{"formula": "B3-type AlN with cation-site occupancies of 25% Ca and 12.5% V", "case": "stress-free, one quasi-random Al30Ca12V6N48 cell", "xc": "r2SCAN+rVV10", "remark": "not checked against measurements", "energy relative to the rock salt phase [meV per formula unit]": -167.6}
{"formula": "product complex of the gas-phase reaction Al(CH3CH(CH3)O)(CH3)2 + Si(NH2)4 → Al(CH3CH(CH3)O)(CH3)(NH2) + Si(CH3)(NH2)3", "case": "singlet; second reactant: a molecular model of an amino group; surface modeled: silicon nitride", "xc": "ωB97M-V//ωB97X-D3(BJ)", "remark": "not checked against measurements", "enthalpy minus the summed enthalpies of the isolated reactants, all at 298 K [kJ/mol]": -130.5}
{"formula": "bare Cu(111)", "case": "O atom (bonded to H and C, and to Cu of the surface; donating an H bond to O) of intact adsorbed hexafluoroacetylacetone (enol), coverage 1.14 per nm²", "xc": "RPBE ΔSCF on r2SCAN+rVV10 geometries", "remark": "its lab check passed, but had no case like this", "O 1s binding energy (referenced to the Fermi level, calibrated to one measured line) [eV]": 532.32}
{"formula": "initially bare monoclinic HfO2(-111), then modified (O replaced by 2 Cl: 0.8 per nm²)", "case": "recoil ejection of Cl from the surface, kick along the outward normal to the Cl atom, which has 2 Cl-Hf bonds to the surface and lies 0.20 Å below the highest atom, 1.31 nm² cell at 0 K", "xc": "r2SCAN", "remark": "not checked against measurements", "rigid dissociation energy for loss of neutral Cl (no atoms relaxed) [eV]": 5.69}
{"formula": "gas-phase dissociative ionization e⁻ + RuCpMe(CO) → RuCpMe⁺ + CO + 2 e⁻", "xc": "PBE0-D3(BJ)//ωB97X-D3(BJ)", "remark": "not checked against measurements", "thermodynamic energy threshold E_thr at 0 K [eV]": 8.90}
{"formula": "bond cleavage in isolated TiCl3(OSiH3)⁻ giving TiCl3⁻ + SiH3O", "xc": "ωB97M-V//ωB97X-D3(BJ)", "remark": "not checked against measurements; unsure, as CCSD(T) disagrees", "energy of dissociation at 0 K [eV]": 4.99}
{"formula": "isolated Ni⁰–Sb⁰ atom pair", "case": "lowest electronic state found, relative to the separate atoms", "xc": "scalar-relativistic Hartree-Fock", "remark": "not checked against measurements", "interaction energy at a separation of 1.3 Å [eV]": 44.26, "interaction energy at a separation of 1.4 Å [eV]": 29.78, "interaction energy at a separation of 1.5 Å [eV]": 19.90, "interaction energy at a separation of 1.6 Å [eV]": 13.36, "interaction energy at a separation of 1.8 Å [eV]": 6.203, "interaction energy at a separation of 2 Å [eV]": 3.073}
{"formula": "low quartz (silica)", "case": "Pd dopant on a Si site, net spin 2 μB at charge 0 and 1 μB at charge -1, in a metastable form at charge -1", "xc": "HISS", "remark": "the spin is unsure; a lower state was found", "mass-weighted lattice relaxation ΔQ between the 0 and -1 charge states [amu^½ Å]": 3.60, "maximum displacement of any atom between the q = 0 and q = -1 geometries [Å]": 0.32}
{"formula": "InAl7N8", "sg": "Cm", "case": "Ir dopant on an Al site, an ordered alloy, on the 4b site with 4 N neighbours at a mean 1.90 Å", "xc": "HSE06", "remark": "spin-orbit coupling matters here, and is left out; less sure for a partly filled d or f shell; the host's gap may be too narrow", "ε(2+/+) − Ev [eV]": 1.29, "Ec − ε(2+/+) [eV]": 3.26, "ε(+/0) − Ev [eV]": 2.08, "Ec − ε(+/0) [eV]": 2.47, "ε(0/-) − Ev [eV]": 3.07, "Ec − ε(0/-) [eV]": 1.48}
{"formula": "the gas-phase dissociative electron attachment e⁻ + (SiMeCl2)2 → CH3SiCl2SiCl2CH2 + H⁻", "case": "parent molecule: 1,1,2,2-tetrachloro-1,2-dimethyldisilane", "xc": "r2SCAN-D4//ωB97X-D3(BJ)", "remark": "not checked against measurements", "thermodynamic energy threshold E_thr at 0 K [eV]": 3.46}
{"formula": "amorphous mixed oxide of indium, gallium and zinc in the atomic proportions 1:2:1", "case": "O atom (bonded to 1 In and 2 Ga; 3.36 Å from the defect) at interstitial H (charge -1; as H on metal; nearest metals Zn at 1.6 Å, In at 1.9 Å, Ga at 2.8 Å, In at 2.9 Å and In at 2.9 Å)", "xc": "r2SCAN", "remark": "such values missed their lab check; a learned potential made the glass; usually not the lowest form at this charge", "¹⁷O quadrupolar coupling constant C_Q [MHz]": 5.24, "η (EFG)": 0.55}
{"formula": "amorphous In-Ga-Zn oxide (In:Ga:Zn = 4:1:1)", "case": "O atom (bonded to 2 In and 1 Ga; 3.85 Å from the defect) at interstitial H (charge +1; as a hydroxyl; nearest metals In at 2.4 Å, In at 2.8 Å, In at 2.8 Å, In at 2.9 Å and Ga at 3.0 Å)", "xc": "r2SCAN", "remark": "such values missed their lab check; a learned potential made the glass", "¹⁷O quadrupolar coupling constant C_Q [MHz]": 5.93, "η (EFG)": 0.21}
{"formula": "rutile-type TiO2–GeO2 superlattice with (001) interfaces", "case": "1 and 1 cation planes in turn, stress-free, space group Cmmm", "xc": "r2SCAN+rVV10", "remark": "not checked against measurements", "ECoN(Ge)": 6, "largest deviation of Ge from its ideal lattice site [Å]": 0.00, "largest deviation of O from its ideal lattice site [Å]": 0.03}
{"formula": "initially clean AlN(10-10) with 9.7 adsorbed HBr molecules per nm²", "case": "0.93 nm² cell", "xc": "r2SCAN+rVV10", "remark": "a rebuilt layer, which a real surface needn't reach", "valence band edge of the top half of the slab, referenced to the vacuum level [eV]": -7.66, "LUMO energy of the top half of the slab with respect to the vacuum level [eV]": -3.57}
{"formula": "aqueous cleavage of the Si-N bond of SiF2-NH in the ring SiF2NH(SiH2NH)2 (a cluster model of silicon nitride) by HF with H3O⁺", "case": "3 further explicit waters, etchant at 1 mol/L, its parts already together, associative path", "xc": "ωB97M-V/SMD//B3LYP-D4", "remark": "this method missed its lab check; rough, as its top isn't a saddle; ωB97M-V's Si-N barriers are far below those from measured etch rates", "gas-phase electronic contribution to ΔG‡ at 25 °C [kJ/mol]": -105.1, "solvation part of ΔG_act (continuum model, T = 25 °C) [kJ/mol]": 63.0, "ZPE correction to the activation free energy at 25 °C [kJ/mol]": 16.7, "thermal enthalpy part of the Gibbs energy barrier at 25 °C [kJ/mol]": 2.3, "−TΔS‡ at 25 °C [kJ/mol]": 52.3}
{"formula": "bare RuAl(110)", "case": "Hf atom (bonded to 4 I, and to 2 Ru and 2 Al of the surface) of intact adsorbed HfI4, coverage 1.00 per nm²", "xc": "r2SCAN ΔSCF on r2SCAN+rVV10 geometries", "remark": "its lab check passed, but had no case like this; partly dissociated, with a bond stretched by over 18%; its calibration, in a metal, may not carry over; less sure for a transition metal in a compound", "Hf 4f7/2 binding energy (referenced to the Fermi level, calibrated to one measured line) [eV]": 15.40}
{"formula": "one Ag atom filling a single Al vacancy 2.1 Å beneath the Al/Co-terminated (110) facet of CoAl", "xc": "RPBE on rescaled rev-vdW-DF2 geometries", "remark": "the same calculation in rev-vdW-DF2 missed its lab check on pure metals", "E_f(Ag_Al) with respect to solid Ag and Al [eV]": 2.96, "segregation energy E_seg with respect to the same type of site at a depth of 4.1 Å (negative if this site is favoured) [eV]": 0.07}
{"formula": "low-density amorphous InGaZnO4 (5.53 g/cm³)", "case": "Ga atom (bonded to 4 O at 1.80 to 1.88 Å), defect-free, quenched sample 2", "xc": "r2SCAN with semicore states", "remark": "such values missed their lab check; a learned potential made the glass", "C_Q (e²qQ/h) of ⁷¹Ga [MHz]": -21.9}
{"formula": "H out-diffusion at the Mo(110) surface", "case": "the most weakly bound atom of an adsorbed layer of 14.3 H atoms/nm² (8 per cell), with the others left on the surface, from its most stable site 2.15 to 4.3 Å deep to that up to 2.15 Å deep", "xc": "r2SCAN+rVV10 on rescaled rev-vdW-DF2 geometries", "remark": "not checked against measurements", "effective barrier for the overall process, ZPE not included [eV]": 0.31}
{"formula": "splitting of Si(OH)3-H at the Si-H bond by F⁻ under aqueous conditions", "case": "3 further explicit waters, etchant at 1 mol/L, associative path", "xc": "PBE0-D3(BJ)/SMD//B3LYP-D4", "remark": "this method missed its lab check", "largest free energy barrier at 25 °C measured from the reactants or any preceding minimum [kJ/mol]": 66.4, "log10 of the Eyring rate constant per bond (s⁻¹) at 25 °C and 1 M etchant": 1.2}
{"formula": "Ge (Fd-3m) substitutionally doped with 1.4×10²¹ cm⁻³ In (3.12 at.%)", "case": "periodic array of neutral dopants, at the undoped r2SCAN lattice, no spin-orbit coupling, conduction band edge taken at L", "xc": "HSE06 on r2SCAN geometries", "remark": "this method missed its lab check; the band edge that is followed isn't the host's outermost in this method", "computed doped-minus-undoped band gap difference using the host-like band edges [eV]": -0.114}
{"formula": "solid Mo(C5H5)(allyl)(CO)2", "case": "molecular crystal, space group P21/c, 8 formula units per primitive cell, hypothetical packing copied from the Cr analogue, an ordered model of a disordered crystal", "xc": "PBE0-D4//rev-vdW-DF2", "remark": "the same calculation in rev-vdW-DF2 missed its lab check on differences between like compounds", "static-lattice sublimation energy [kJ/mol]": 85.3, "ΔH_sub(298 K) estimated as ΔE_static − 2RT [kJ/mol]": 80.4, "van der Waals (D4) contribution to the static-lattice sublimation energy [kJ/mol]": 84.5}
{"formula": "gas-phase dissociation CH2FCHF2⁻ (in loosely held pieces) → CH2FCHF⁻ (as loosely held pieces) + F", "case": "parent molecule: 1,1,2-trifluoroethane", "xc": "ωB97M-V//ωB97X-D3(BJ)", "remark": "not checked against measurements; the ion is at best metastable", "energy of dissociation at 0 K [eV]": 2.49}
{"formula": "gas-phase dissociative electron attachment e⁻ + PCl2(NHtBu) → PCl(NHtBu)⁻ + Cl", "xc": "ωB97M-V//ωB97X-D3(BJ)", "remark": "not checked against measurements", "thermodynamic energy threshold E_thr at 0 K [eV]": 2.25}
{"formula": "gaseous Si(NMe2)2(OMe)", "case": "name: bis(dimethylamido)(methoxo)silicon", "xc": "ωB97X-D3(BJ)", "zero-point vibrational energy [eV]": 5.694}
{"formula": "bare W(110) surface", "case": "reaction benzotriazole → C6H5N3* (with its ring open), 1.13 nm² cell, gas at 10 Pa", "xc": "transition-state theory on r2SCAN+rVV10", "remark": "this method missed its lab check on sticking probabilities", "log10 of the net rate per site in s⁻¹ at 150 °C, ignoring competing reactions": 4.4, "log10 of the net rate per site in s⁻¹ at 250 °C, ignoring competing reactions": 4.3, "log10 of the net rate per site in s⁻¹ at 350 °C, ignoring competing reactions": 4.3, "log10 of the net rate per site in s⁻¹ at 450 °C, ignoring competing reactions": 4.3}
{"formula": "pentatitanium trisilicide", "sg": "P63/mcm", "case": "Zn dopant on a Ti site, the lowest of the inequivalent sites, rich limits set by the pure elements or spontaneous vacancies, ignoring other compounds", "xc": "PBEsol on r2SCAN geometries", "remark": "not checked against measurements", "Zn impurity formation energy in the Ti-rich limit, referenced to bulk Zn [eV]": 1.76, "Zn impurity formation energy in the Si-rich limit, referenced to bulk Zn [eV]": 0.41}
{"formula": "the gas-phase dissociative electron attachment e⁻ + SnEt2 → SnEt + C2H5⁻", "xc": "ωB97M-V//ωB97X-D3(BJ)", "remark": "not checked against measurements", "thermodynamic energy threshold E_thr at 0 K [eV]": 2.39}
{"formula": "gas-phase dissociative ionization e⁻ + Ru(Me-amd)2(CO)2 → Ru(Me-amd)2(CO)⁺ + CO + 2 e⁻", "case": "Me-amd: N,N'-dimethylacetamidinato", "xc": "B2GP-PLYP-D3(BJ)//ωB97X-D3(BJ)", "remark": "not checked against measurements", "thermodynamic energy threshold E_thr at 0 K [eV]": 8.40}
{"formula": "alpha-alumina", "case": "complex formed by H at an interstitial site and H at an interstitial site, charge +1, spin 1/2, about C1 symmetry", "xc": "HSE06", "remark": "this charge is never the stable one", "summed spin population Σρ(Al) [electrons]": 0.01, "summed spin population Σρ(H) [electrons]": 0.56, "summed spin population Σρ(O) [electrons]": 0.43}
{"formula": "amorphous mixed oxide of indium, gallium and zinc in the atomic proportions 5:1:3", "case": "O atom (bonded to 3 In and 1 Zn; 3.08 Å from the defect) at an O vacancy holding two H (charge 0; as two H on metals; the missing O was bonded to 3 In and 1 Zn; nearest metals In at 1.9 Å, In at 2.5 Å, In at 2.5 Å, Zn at 2.6 Å and In at 3.6 Å)", "xc": "LAK on r2SCAN geometries", "remark": "such values missed their lab check; a learned potential made the glass", "¹⁷O quadrupolar coupling constant C_Q [MHz]": -3.01}
{"formula": "the gas-phase dissociation HfHCl3 → HfCl3 + H", "xc": "B2GP-PLYP-D3(BJ)//ωB97X-D3(BJ)", "remark": "not checked against measurements", "BDE at 0 K [eV]": 3.19}